Calculated properties

According to ωB97X-D3(BJ), gaseous Sc(SMe)3 (name: tris(methanethiolato)scandium) has a Hirshfeld charge on the Sc atom of 0.48 e, a least positive Hirshfeld charge on one methanethiolato ligand of -0.21 e and a most positive Hirshfeld charge on one methanethiolato ligand of -0.12 e.